Simulation summary

At the r2SCAN meta-GGA level, monoclinic gadolinium dicarbide (GdC<sub>2</sub>) [C2/c] shows a net magnetic moment of 2.33 μB per atom.
At the DFT (PBEsol) level, monoclinic CaMg<sub>5</sub>InGa intermetallic [C2/c] (in the CaMg<sub>5</sub>AlGa lattice) shows a calculated band gap of 0.00 eV.
According to r2SCAN meta-GGA, beta-silver aluminate (-0.5% isotropic strain within the (001) plane) has an onset of strong absorption (10 per μm) of 4.132 eV, a reflectance at 589 nm of 11.44 %, a refractive index at 589 nm of 2.015, an extinction coefficient at 589 nm of 0.102, a refractive index at 193 nm of 2.084 and an extinction coefficient at 193 nm of 0.547.
At the HSE06+BSE level, BiOF [R-3m] (at 6 GPa) shows a binding energy of the lowest direct exciton of 0.392 eV and a refractive index at 589 nm with excitons of 2.336. In experiments on BiOF (zavaritskite, P4/nmm) at ambient pressure, the refractive index is 2.213 (at 589 nm).
At the DFT (PBEsol) level, rhombohedral Pt<sub>2</sub>Cu<sub>2</sub>Zn intermetallic [R-3m] shows a density of states within about 0.2 eV of the Fermi level of 0.456 states/eV per atom.
At the r2SCAN meta-GGA level, InAsS4 [I-4] shows a formation energy of -0.33 eV per atom.
At the DD-r2SCANH level, orthorhombic Al<sub>5</sub>Ga<sub>3</sub>N<sub>8</sub> (aluminum gallium nitride) [C222] (-1.5% uniaxial deformation along [100]) shows a calculated band gap of 4.24 eV.
According to PET-OMAD-S+D3(BJ) (machine-learned potential), In3GaAl3As7 [R3m] has a shear modulus (Hill average) of 29.45 GPa, a Young's modulus (Hill average) of 76.73 GPa, an elastic constant C11 of 109.9 GPa, an elastic constant C12 of 44.37 GPa, an elastic constant C13 of 37.73 GPa and an elastic constant C33 of 123.5 GPa.
According to PBEsol+U+D3(BJ)-ATM, hexagonal plutonium trifluoride (PuF<sub>3</sub>) [P6<sub>3</sub>/mmc] has a largest spin moment on one atom of 4.415 μB.
At the r2SCAN+D3(BJ) level, triclinic C<sub>22</sub>H<sub>12</sub>S<sub>4</sub> [P-1] shows a bulk modulus of 14 GPa.
According to DFT (PBEsol), rhombohedral PrCuO<sub>3</sub> (praseodymium copper oxide) [R-3c] (+1.12% shear deformation between [11-20] and [0001]) has a density of states within about 0.2 eV of the Fermi level of 1.583 states/eV per atom, a spin polarisation near the Fermi level of 75.09 %, a largest spin moment on one atom of 1.504 μB, an energy relative to the unstrained cell of 0.238 meV/atom and a shear stress of 0.615 GPa.
At the r2SCAN meta-GGA level, hexagonal SrNiPdGe (strontium nickel palladium germanide) [P-6m2] shows a formation energy of -0.54 eV per atom.